First-principles data

## Ta2TiSi6 (C222), -1% uniaxial strain along [010]
MACE-MPA-0 (machine-learned potential) results
energy relative to the unstrained cell: 1.623 meV/atom
uniaxial stress, positive in tension: -3.653 GPa

## rutile germanium(IV) oxide (P4_2/mnm), under uniaxial strain of -3.6% in the [001] direction, other dimensions fixed
PBEsol results
energy relative to the unstrained cell: 22.95 meV/atom
uniaxial stress, positive in tension: -21.96 GPa

## WNbSe2Te2 (P3m1)
PBE+D3(BJ) results
formation energy: -0.45 eV/atom

## CsSe2O6 (Fd-3m)
PBE results
density: 5.215 g/cm³
mean distance to the nearest neighbour: 2.022 Å
lattice constant a: 9.951 Å
mean distance from the Se site to its 6 nearest neighbours: 1.896 Å

## WC-type niobium(III) nitride (P-6m2), P = 9 GPa
rSCAN results
density of states within about 0.2 eV of the Fermi level: 0.090 states/eV per atom

## Cu2O (red copper oxide) (Pn-3m), (110) biaxial strain, ε_∥ = +2.4%, ε_⊥ = 0
PBE results
energy relative to the unstrained cell: 9.874 meV/atom
mean in-plane stress, positive in tension: 4.947 GPa

## RuPdNi2Si4 (Pm)
PBEsol results
volume: 12.8 Å³/atom

## Hf3ZrO8 (Amm2), +1.12% [010]/[100] shear strain
HSE06@PBE results
calculated smallest direct gap: 6.414 eV

## LuAlTa2O8 (P2)
r2SCAN results
hole mass (harmonic mean over directions): 1.905 m_e

## InAlN2 (P3m1)
r2SCAN results
calculated smallest direct gap: 1.370 eV
experiment: Al0.5In0.5N (alloy, wurtzite, P63mc): optical gap = 2.56 eV (film, sputtered on sapphire, degenerate n-type 10^20-10^21 cm-3, Burstein-Moss shifted)

## CuAlO2 (copper aluminum dioxide) (P4mm)
LAK results
remark: doubtful: it includes the strain energy of another functional's geometry
formation energy: -1.56 eV/atom

## Co5AgNi4 (P3m1)
r2SCAN+rVV10 results
density of states within about 0.2 eV of the Fermi level: 0.890 states/eV per atom
spin polarisation near the Fermi level: -70.16 %
largest spin moment on one atom: 1.960 μB

## Ca3Ru2 (P4132)
SevenNet-l3i5 (machine-learned potential) results
remark: without LO-TO splitting
highest zone-center phonon frequency: 245 cm-1

## TaTe2 (tantalum(IV) telluride) (R-3m)
LDA results
density of states within about 0.2 eV of the Fermi level: 0.635 states/eV per atom
mean Fermi velocity: 5.015 10⁵ m/s

## Cd4S3Se (Pmm2), (001) biaxial strain, ε_∥ = +1.6%, ε_⊥ = 0
Stillinger-Weber (force field) results
remark: without LO-TO splitting
highest zone-center phonon frequency: 367 cm-1

## CsLiTa2O6 (Fm-3m)
r2SCAN results
calculated smallest direct gap: 2.243 eV